formula, space group, functional, remark, "energy of mixing ΔE_mix (reference states: Ba2TiSnO6 and Sr2TiSnO6, both in space group P4/mmm) [meV atom⁻¹]"
BaSrTiSnO6, Pmmm, LDA, doubtful: it includes the strain energy of another functional's geometry, 2.644